First-principles data

* Ge2Si2C [Imm2]: DFT-r2SCAN lattice parameter a 3.602 Å, unit-cell edge length b 3.635 Å, cell parameter along the c axis 25.93 Å, density ρ 4.177 g/cc, mean NN distance 2.170 Å, minimum first-shell coordination distance d_min of Si 2.036 Å
* HfZrNbSb [#139]: DFT-r2SCAN density ρ 9.630 g/cc, mean NN distance 3.013 Å, lattice parameter a 5.165 Å, cell parameter along the c axis 12.53 Å, avg. NN distance at the Hf site (10 neighbors) 3.043 Å
* Mo2CrMn3 [R-3m]: DFT-PBEsol V/N 12.2 Å^3/atom
* FeCo9Pd2 [#156]: HSE03 total magnetic moment per atom 1.85 μB per atom
* W3GaC2 [#194], (0001)-plane biaxial strain: -2.4%: DFT (LDA) computed band-gap energy 0.00 eV
* NaCl-type uranium arsenide: DFT-PBEsol elastic stiffness c12 7.42 GPa, elastic stiffness c44 8.52 GPa, largest local spin magnetic moment μ_spin 1.843 μ_B, Hill-averaged Poisson ratio 0.334 [lab value: ordered moment = 2.2 μB (NaCl type, for U, low-temperature f1A magnetic phase, neutron diffraction)]
* MgCd2Zn3Te6 [#8], (010)-plane biaxial strain: -1.5%: PET-OMat-S (machine-learned potential) V/N 32.0 Å^3/atom
* Cu2Ag [#139], same cell size and shape as Pd2Ag: DFT-PBEsol bulk elastic modulus 61 GPa